Calculated properties

Measurements on MgGa2O4 (spinel, Fd-3m) find a density of 5.298 g/cm³ (X-ray density).
Task: estimate the DFT (r2SCAN) result for inverse spinel magnesium gallate in No. 74.
Answer: lattice constant a 5.815 angstrom, b 5.898 angstrom, c lattice constant 8.241 angstrom, crystal density 5.352 g/cm3, nearest-neighbor distance averaged over all atoms 1.907 angstrom and min. Ga–1NN distance 1.855 angstrom

Q: What does DFT-LDA give for Ba2ZrTiO6 in P4/mmm?
A: The lattice constant a is 5.720 angstrom, the c lattice constant is 4.080 angstrom, the crystal density is 6.340 g/cm3, the nearest-neighbor distance averaged over all atoms is 2.162 angstrom, the min. Ti–1NN distance is 1.956 angstrom and the largest Ti–ligand distance in the first coordination shell is 2.040 angstrom.